Li2SiB12C in Ima2 was studied in r2SCAN, where its E_f equals -0.18 eV atom⁻¹. Within r2SCAN, monoclinic Ra2GeO4 in C2/m is found to have an E_f of -2.58 eV atom⁻¹. Within r2SCAN, orthorhombic Mn2Ir3Ge2 in Immm is found to have an E_f of -0.29 eV atom⁻¹. Within r2SCAN, rhombohedral TbInSe2 in R-3m is found to have an E_f of -1.51 eV atom⁻¹. tetragonal Ba3SiO5 in I4/mcm was studied in r2SCAN, where its E_f equals -3.16 eV atom⁻¹. Within r²SCAN+D4, trigonal Sb2TeSe2 in P-3c1 is found to have an E_f of -0.18 eV atom⁻¹. Within PBEsol, tetragonal Nb3Au in P4/nmm is found to have an E_f of -0.11 eV atom⁻¹. Within r²SCAN+rVV10, tetragonal Sc20O19 in I4/m is found to have an E_f of -3.12 eV atom⁻¹. rhombohedral SrCaHf2O6 in R-3 was studied in r2SCAN, where its E_f equals -3.59 eV atom⁻¹. trigonal Li3AcAs2 in P-3m1 was studied in r2SCAN, where its E_f equals -1.15 eV atom⁻¹. monoclinic CaZr20Nb6N27 in C2/m was studied in r2SCAN, where its E_f equals -1.76 eV atom⁻¹. Within r²SCAN+rVV10, NaW3Se3 in P63/m is found to have an E_f of -0.52 eV atom⁻¹.